First-principles data

When TiO2 (anatase) (stress-free, space group I41/amd, the ideal anatase cell's axes a ≤ b) is calculated with DFT (LDA) (remark: this method missed its lab check), the cell length a is 3.742 Å, the lattice parameter b is 3.742 Å, the lattice constant c is 9.461 Å and the V per formula unit is 33.13 Å3.

We ran r²SCAN+rVV10 on the 180° domain wall on (10-10) in wurtzite Zn0.750Be0.250O (the zigzag inversion boundary IDB*, one random arrangement of 216 sites) and found that its lattice parameter a of a single domain is 3.088 Å and its c-axis length of the single-domain crystal is 4.978 Å.

When oxygen-deficient Al-doped rutile TiO2 (2 Ti-site Al and 1 O vacancy in 8 f.u.) (lowest arrangement found, (101) film clamped to the lattice of MoO2, space group P1, the ideal rutile cell's axes) is calculated with DFT (PBEsol) (remark: not checked against measurements), the cell length a is 4.625 Å, the lattice parameter b is 4.847 Å, the lattice constant c is 2.906 Å, the V per formula unit is 32.49 Å3 and the largest absolute difference between a cell angle and 90° is 2.6 °.

When calcium- and tin-codoped wurtzite GaN, with 16.7% and 16.7% of cation sites occupied, respectively (stress-free, one quasi-random Ga32Ca8Sn8N48 cell) is calculated with DFT (r2SCAN) (remark: not checked against measurements), the a-axis lattice parameter is 3.337 Å and the c is 5.365 Å.

When HfO2 (polar orthorhombic, Pca2_1) with Ce on 12.5% of cation sites, dopants filling adjacent cation planes in turn, the planes perpendicular to the orthorhombic c axis of the polar phase (stress-free, Hf28Ce4O64 cell) is calculated with DFT (PBEsol), the a-axis lattice parameter is 5.264 Å, the lattice constant b is 5.076 Å and the c is 5.099 Å.

We ran RPBE on AuAl2 intermetallic (Fm-3m, no. 225) (fluorite-type structure) and found that its a-axis length is 6.097 Å. When AuAl2 (Fm-3m) is measured, a = 6 Å (face-centred cubic).

We ran DFT (PBEsol) on perovskite SrTiO3 ((111) film clamped to the lattice of SrNbO3, space group Cc, pseudocubic axes a ≤ b ≤ c) (remark: not checked against measurements) and found that its cell length a is 3.950 Å, its lattice parameter b is 3.955 Å, its lattice constant c is 3.955 Å, its V per formula unit is 61.70 Å3, its average inter-octahedral bond angle at the shared anions is 168.8 ° and its largest absolute difference between a cell angle and 90° is 1.7 °.

When gallium- and yttrium-codoped wurtzite AlN, with 12.5% and 12.5% of cation sites occupied, respectively (stress-free, one quasi-random Al36Ga6Y6N48 cell) is calculated with r²SCAN+rVV10 (remark: not checked against measurements), the a-axis lattice parameter is 3.201 Å and the c is 5.088 Å.